Calculated properties

Crystal & Symmetry & System & Method & Result & experiment \\
\hline
Ca$_{4}$ZrTi$_{3}$Si$_{4}$O$_{20}$ & P$\bar{1}$ & - & PBE0, of the electrons alone, at long wavelengths & n 1.904; birefringence δ 0.149 & - \\
Be$_{2}$Si$_{2}$AsP$_{3}$ & C2 & - & r2SCANh & V/N 17.1 Å³ per atom & - \\
alpha-GeTe & R3m & carriers: holes & PBEsol, with the gap widened to HSE06's & high-frequency dielectric constant with the band gap corrected to the HSE06 value 30.6; static permittivity ε$_{s}$ (HSE06-corrected band gap) 62.8 & - \\
InAs & R3m & temperature: 300, grain: 50 & r2SCAN+rVV10 & lattice thermal conductivity along [001] at 300 K obtained by solving the BTE with r2SCAN force constants 22.44 W/m-K; lattice thermal conductivity relative to bulk for a grain size of 50 nm at 300 K (dispersion-corrected r2SCAN) 23 % & InAs (zincblende, F-43m): thermal conductivity = 27 W/(m K) (298 K) \\